DFT results

crystal & system & method & remark & initial-state Zn 1s core-level shift (CLS) from the mean Zn binding energy in the defect-free film [eV] & initial-state ΔBE(Zn 1s) vs. the same atom without the defect [eV] \\
\hline
InGaZnO₄ in the amorphous phase & Zn atom (neighbours O at 1.93, 1.94, 2.04 and 2.08 Å; nearest metal Zn at 2.90 Å; 2.61 Å from the defect) at interstitial H (charge +1; as a hydroxyl; nearest metals Zn at 2.3 Å, Ga at 2.5 Å, Zn at 2.6 Å, Ga at 2.7 Å and Zn at 3.4 Å) & r2SCAN meta-GGA & not checked against measurements; a learned potential made the glass; without the cell's charged background, about 0.2 eV higher per unit of positive charge; with the core hole its sign may differ & 0.27 & 0.56 \\